DFT results

| formula | case | method | remark | result |
|---|---|---|---|---|
| gas-phase reaction InCl2(NiPr2) → InHCl2 + iPrN=CMe2 | - | ωB97M(2)//PBE0-D3(BJ) | not checked against measurements | molar enthalpy of reaction, Δ_rH_m, at 298 K 80.5 kJ mol⁻¹ |
| gas-phase abstraction reaction of H atoms with GeH4 to give GeH3 and H2 | - | PW6B95-D3(BJ)//ωB97X-D3(BJ) | - | H(products) − H(reactants) at 298 K -76.1 kJ mol⁻¹ |
| gas-phase reaction WCl3 → WCl2 + Cl | - | PBE0-D3(BJ) | a ground state's spin is unsure | 298 K enthalpy of reaction 428.2 kJ mol⁻¹; entropy of reaction at 298 K and 1 bar 135 J/(mol K) |
| the gas-phase reaction InMe2(NEt2) → InMe2(NHEt) + C2H4 | - | PBE0-D3(BJ) | not checked against measurements | molar enthalpy of reaction, Δ_rH_m, at 298 K 86.9 kJ mol⁻¹; entropy of reaction at 298 K and 1 bar 174 J/(mol K) |
| the gas-phase reaction GeMe3(NHEt) → GeMe3(NH2) + C2H4 | - | PBE0-D3(BJ) | not checked against measurements | molar enthalpy of reaction, Δ_rH_m, at 298 K 79.1 kJ mol⁻¹; entropy of reaction at 298 K and 1 bar 157 J/(mol K) |
| bimolecular gas-phase abstraction step SiH3 + MoI4 → SiH3I + MoI3 | - | ωB97M-V//ωB97X-D3(BJ) | this method missed its lab check on transition metals' reaction enthalpies | H(products) − H(reactants) at 298 K -113.9 kJ mol⁻¹; ΔG of reaction at 100 °C and 1 bar -121.7 kJ mol⁻¹; ΔG of reaction at 200 °C and 1 bar -124.3 kJ mol⁻¹; ΔG of reaction at 300 °C and 1 bar -127.0 kJ mol⁻¹; ΔG of reaction at 400 °C and 1 bar -129.8 kJ mol⁻¹ |
| gas-phase reaction SbH2(NHtBu) → SbH2(NH2) + Me2C=CH2 | - | PBE0-D3(BJ) | not checked against measurements | molar enthalpy of reaction, Δ_rH_m, at 298 K 71.1 kJ mol⁻¹; entropy of reaction at 298 K and 1 bar 182 J/(mol K) |
| gas-phase reaction Ta(NEtMe)5 → TaH(NEtMe)4 + MeN=CHMe | - | PBE0-D3(BJ) | not checked against measurements | molar enthalpy of reaction, Δ_rH_m, at 298 K 137.4 kJ mol⁻¹; entropy of reaction at 298 K and 1 bar 210 J/(mol K) |
| gas-phase reaction cyclo[C(CH2CH3)CH2CH2CH2CH] → cyclo[C(CH2CH3)CH2CH2CHCH] + H | - | RPBE//PBE0-D3(BJ) | not checked against measurements | 298 K enthalpy of reaction 317.2 kJ mol⁻¹ |
| the gas-phase reaction InCl2(NMe2) → InHCl2 + MeN=CH2 | - | ωB97M-V//PBE0-D3(BJ) | not checked against measurements | molar enthalpy of reaction, Δ_rH_m, at 298 K 90.6 kJ mol⁻¹; Gibbs energy change on reaction at 298 K and 1 bar 42 kJ mol⁻¹; Gibbs energy change on reaction at 500 K and 1 bar 5 kJ mol⁻¹; Gibbs energy change on reaction at 700 K and 1 bar -31 kJ mol⁻¹ |
| gas-phase reaction cyclo[CH2CH2CH2CH2CH2CH2CH2CH2] → cyclo[CH2CH2CH2CH2CH2CH2CHCH] + H2 | - | ωB97M-V//PBE0-D3(BJ) | not checked against measurements | 298 K enthalpy of reaction 121.7 kJ mol⁻¹ |
| the gas-phase reaction SiBr3CH3 → SiBr3 + CH3 | - | ωB97M(2)//PBE0-D3(BJ) | not checked against measurements | 298 K enthalpy of reaction 385.0 kJ mol⁻¹ |
| gas-phase reaction CH2CCHC(CH2)OH → CH2CCHC(CH2)O + H | - | rev-vdW-DF2//PBE0-D3(BJ) | not checked against measurements | 298 K enthalpy of reaction 348.1 kJ mol⁻¹ |
| ligand-exchange channel leading from Si(CH3)3(N(CH3)2) + AlH3 to SiH(CH3)2(N(CH3)2) + AlH2(CH3) in the gas phase | - | r2SCAN-D4//ωB97X-D3(BJ) | not checked against measurements | H(products) − H(reactants) at 298 K 0.8 kJ mol⁻¹ |
| protolytic cleavage of a ligand from NbF5 by CH3CH(CH3)OH yielding Nb(CH3CH(CH3)O)F4 and HF in the gas phase | - | PW6B95-D3(BJ)//ωB97X-D3(BJ) | the same calculation in ωB97M-V missed its lab check on transition metals' reaction enthalpies | H(products) − H(reactants) at 298 K -7.4 kJ mol⁻¹ |
| gas-phase ligand exchange Cu(P(CH3)3)Cp + AlH3 → CuH(P(CH3)3) + AlH2Cp | - | ωB97M-V//ωB97X-D3(BJ) | not checked against measurements | H(products) − H(reactants) at 298 K 32.7 kJ mol⁻¹; ΔG of reaction at 100 °C and 1 bar 26.9 kJ mol⁻¹; ΔG of reaction at 200 °C and 1 bar 24.8 kJ mol⁻¹; ΔG of reaction at 300 °C and 1 bar 22.6 kJ mol⁻¹; ΔG of reaction at 400 °C and 1 bar 20.3 kJ mol⁻¹ |
| gas-phase reaction Al(iPr-amd)(CH3)2 → Al(CH3)2 + iPr-amd | iPr-amd: N,N'-diisopropylacetamidinate | rev-vdW-DF2//PBE0-D3(BJ) | not checked against measurements | 298 K enthalpy of reaction 475.7 kJ mol⁻¹ |
| gas-phase ligand exchange between B(CH3)3 and Zn(C2H5)2 to form B(CH2CH3)(CH3)2 and Zn(C2H5)(CH3) | - | PBE0-D3(BJ)//ωB97X-D3(BJ) | not checked against measurements | H(products) − H(reactants) at 298 K -12.0 kJ mol⁻¹ |
| gas-phase reaction In(acac) + H2O → In(OH) + Hacac | acac: acetylacetonato | PBE0-D3(BJ) | not checked against measurements | molar enthalpy of reaction, Δ_rH_m, at 298 K 69.4 kJ mol⁻¹; entropy of reaction at 298 K and 1 bar 28 J/(mol K) |
| gas-phase reaction AsH2Et → AsH3 + C2H4 | - | CCSD(T)//PBE0-D3(BJ) | not checked against measurements | molar enthalpy of reaction, Δ_rH_m, at 298 K 95.4 kJ mol⁻¹ |
| addition VOCl3(g) + HCl(g) → V(OH)Cl4(g) | - | PBE0-D3(BJ)//ωB97X-D3(BJ) | not checked against measurements | H(products) − H(reactants) at 298 K 80.0 kJ mol⁻¹ |
| gas-phase reaction AlCl3 → AlCl2 + Cl | - | PBE0-D3(BJ) | not checked against measurements | 298 K enthalpy of reaction 468.3 kJ mol⁻¹; entropy of reaction at 298 K and 1 bar 142 J/(mol K) |
| protonolysis reaction Pt(CH3)2(CO)2(g) + HCl(g) → Pt(CH3)Cl(CO)2(g) + CH4(g) | - | PBE0-D3(BJ)//ωB97X-D3(BJ) | the same calculation in ωB97M-V missed its lab check on transition metals' reaction enthalpies | H(products) − H(reactants) at 298 K -101.1 kJ mol⁻¹ |
| gas-phase reaction Zr(NiPr2)4 → ZrH(NiPr2)3 + iPrN=CMe2 | - | ωB97M(2)//PBE0-D3(BJ) | not checked against measurements | molar enthalpy of reaction, Δ_rH_m, at 298 K 133.7 kJ mol⁻¹ |
| gas-phase reaction SiH3N(C(CH3)(NCH(CH3)2))(CH(CH3)2) → SiH3N(C(CH3)(NCH(CH3)2))(CHCH3) + CH3 | - | optB88-vdW//PBE0-D3(BJ) | not checked against measurements | 298 K enthalpy of reaction 289.5 kJ mol⁻¹ |
| the gas-phase protolysis TaBr5 + HI → TaBr4I + HBr | - | CCSD(T)//ωB97X-D3(BJ) | the same calculation in ωB97M-V missed its lab check on transition metals' reaction enthalpies | H(products) − H(reactants) at 298 K 7.6 kJ mol⁻¹ |
| gas-phase reaction GaF3 + NH3 → GaF2(NH2) + HF | - | r2SCAN-D4//PBE0-D3(BJ) | not checked against measurements | molar enthalpy of reaction, Δ_rH_m, at 298 K 23.0 kJ mol⁻¹ |
| bimolecular gas-phase abstraction step CH3 + GeCl4 → CH3Cl + GeCl3 | - | CCSD(T)//ωB97X-D3(BJ) | - | H(products) − H(reactants) at 298 K 42.5 kJ mol⁻¹ |
| gas-phase reaction SiCl2(CH3)2 → SiCl2(CH2)(CH3) + H | - | ωB97M(2)//PBE0-D3(BJ) | not checked against measurements | 298 K enthalpy of reaction 431.7 kJ mol⁻¹ |
| gas-phase reaction Al(N(CH3)2)2(EtCp) → AlH(N(CH3)2)(EtCp) + CH3NCH2 | - | PBE0-D3(BJ) | not checked against measurements | 298 K enthalpy of reaction 156.3 kJ mol⁻¹; entropy of reaction at 298 K and 1 bar 187 J/(mol K) |
| bimolecular oxidative-addition reaction between Pt(CH2CHCH2)2(g) and H2(g) producing PtH2(CH2CHCH2)2(g) | - | r2SCAN-D4//ωB97X-D3(BJ) | the same calculation in ωB97M-V missed its lab check on transition metals' reaction enthalpies | H(products) − H(reactants) at 298 K 22.0 kJ mol⁻¹ |
| the gas-phase ligand exchange Pt(MeCp)(CH3)3 + Si2H6 → PtH(MeCp)(CH3)2 + CH3SiH2SiH3 | - | r2SCAN-D4//ωB97X-D3(BJ) | not checked against measurements | H(products) − H(reactants) at 298 K -52.5 kJ mol⁻¹ |